1. Li2CdSiTe4 in I-42m: DFT-HSE06 volume 30 Å³ per atom
2. orthorhombic Al2GaInP4 in P2221, neutral missing In atom (v_{In}), supercell of 32 atoms: DFT-HSE06 calculated widest gap near the Fermi level 1.465 eV, calculated gap between filled and empty levels 0.000 eV
3. monoclinic Al4In2AsPSb4 in Cm: AM05 (remark: doubtful: it includes the strain energy of another functional's geometry) energy of mixing from InAl2PSb2 and InAl2AsSb2 in the P3m1 structure -0.420 meV/atom
4. tetragonal Ni2PdCo2 in I4/mmm: EAM (force field) elastic constant C44 101.5 GPa, Poisson's ratio (Hill average) 0.335, longitudinal speed of sound in a polycrystal 5.201 km/s, transverse speed of sound in a polycrystal 2.593 km/s, elastic Debye temperature 379.6 K
5. hexagonal GaV2C in P63/mmc: MVS density of states within about 0.4 eV of the Fermi level 0.531 states/eV per atom
6. trigonal Sn5Ge5Si6 in P3m1, In-for-Ge substitution (In_{Ge}) (site 5 of 5), 1/15 substitution: DFT-PBEsol calculated gap between filled and empty levels 0.000 eV
7. triclinic HgMnK2Cl6 in P-1: LC-ωPBE (remark: not the ground state) calculated widest gap near the Fermi level 7.315 eV, calculated gap between filled and empty levels 7.315 eV, largest spin moment on one atom 4.557 μB
8. Pt2NiCuAl6 in Cm, (010) surface, 6.2 Å film: r2SCAN+rVV10 (remark: doubtful) density of states within about 0.2 eV of the Fermi level 0.391 states/eV per atom